First-principles data

When TiSiC2 (space group P63mc, #186) (in the unit cell of ZrSiC2) is calculated with DFT (PBE), the average nearest-neighbour interatomic distance is 2.028 Å and the average nearest-neighbor distance at the 4-coordinate Ti site is 2.111 Å.
When a sheet of VMoSe2Te2 is calculated with DFT (PBEsol), the average nearest-neighbour interatomic distance is 2.558 Å, the thickness d from the bottommost to the topmost atom is 3.882 Å, the a-axis lattice constant is 3.269 Å, the lattice parameter b is 6.068 Å and the average nearest-neighbor distance at the 8-coordinate V site is 2.619 Å.
When O3-type NaCrS2 (space group R-3m) (-3% biaxial strain in the (0001) plane, other dimensions held) is calculated with DFT (PBEsol), the average nearest-neighbour interatomic distance is 2.462 Å, the d_min(Cr–first shell) is 2.364 Å and the maximum distance from Cr to its first-shell neighbors is 2.364 Å.
We ran DFT (PBE) on marcasite-type RuTe2 (space group Pnnm) (+3.6% uniaxial strain along [100], other dimensions held) and found that its average nearest-neighbour interatomic distance is 2.685 Å, its d_min(Te–first shell) is 2.685 Å and its maximum distance from Te to its first-shell neighbors is 3.001 Å.